Q: What does r2SCAN+rVV10 shifted to the HSE06 gap give for NaBr·H2O (Pmma)?
A: The refractive index along the a axis at 589 nm is 1.57, the refractive index nb at 589 nm is 1.63 and the refractive index at 589 nm for light polarized along c is 1.64.